Simulation summary

- rhombohedral BaPdAg₂ (R3̄m): DFT-LDA (remark: doubtful: it includes the strain energy of another functional's geometry) enthalpy of formation -0.21 eV atom⁻¹